Task: estimate the DFT (r2SCAN) result for the Ga_Zn-Na_Zn complex in wurtzite zinc oxide (P63mc, No. 186) (defect charge 0, C1 point symmetry) (remark: the defect has a further local mode, which wasn't calculated).
Answer: mean distance from Na to 4 O neighbours (for the defect's Na) 2.182 Å and net spin moment 0 μB